Computed values

| formula | case | theory | remark | result |
|---|---|---|---|---|
| Si(100)-(2×1), with one OH and one H on each dimer, and every OH on the same side of the row | F atom (bonded to Hf; one of 4 alike) of intact adsorbed HfF4, coverage 0.85 per nm² | r2SCAN+rVV10 | - | d_F-Hf 1.90 Å; height above the topmost non-hydrogen atom of the adsorbate-free surface 1.9 Å |
| β-Si3N4(0001) with 6.0 NH2 and 6.0 NH per nm² | F atom (bonded to Hf; accepting an H bond from N; one of 2 alike) of intact adsorbed HfF4, coverage 0.67 per nm² | r2SCAN+rVV10 | - | d_F-Hf 1.95 Å; H···A hydrogen-bond length (accepted from N) 2.19 Å; height above the topmost non-hydrogen atom of the adsorbate-free surface 1.6 Å |
| clean (110) surface of tungsten | F atom (bonded to Hf, and to W of the surface; one of 3 alike) of intact adsorbed HfF4, adsorbed at an areal density of 0.88/nm² | r2SCAN+rVV10 | - | d_F-Hf 2.05 Å; d(F–W_surf) 2.16 Å; height above the topmost non-hydrogen atom of the adsorbate-free surface 2.3 Å |
| amorphous HfO2 with 6.7 OH groups/nm² | F atom (bonded to Hf of the surface) of reacted XeF2 (split into Xe (with no bond to the surface) and 2 × F (on Hf)), adsorbed at an areal density of 0.84/nm² | r2SCAN+rVV10 | one small patch, and a learned potential made the glass; other products may be lower | d(F–Hf_surf) 1.96 Å; height above the topmost non-hydrogen atom of the adsorbate-free surface -1.5 Å |